Formula & Case & Theory & Remark & Result \\
\hline
low quartz (SiO2) & complex formed by a N atom occupying an O lattice site and a Mg atom occupying a Si lattice site, charge -1, spin 1, about C1 symmetry, nucleus: O with 2 Si at 1.60 to 1.61 Å, 2.7 Å from the atom with the most spin & PBEsol on HSE06 geometries & - & isotropic ¹⁷O hyperfine coupling a -4.92 MHz; axial ¹⁷O hyperfine coupling b (A∥ = a + 2b) -2.11 MHz; quadrupole coupling eQVzz/h of ¹⁷O -4.88 MHz; net spin on the atom (in its Voronoi cell) 0.029 electrons \\
baddeleyite-type HfO2 & interstitial C, charge +3, spin 1/2, about C1 symmetry, nucleus: O with 4 Hf at 2.10 to 2.29 Å, 2.44 Å from the atom with the most spin & r2SCAN on HSE06 geometries & this charge is never the stable one; in a test radical the isotropic part was over 25% off the all-electron value & isotropic ¹⁷O hyperfine coupling a -24.9 MHz; axial ¹⁷O hyperfine coupling b (A∥ = a + 2b) -6.93 MHz \\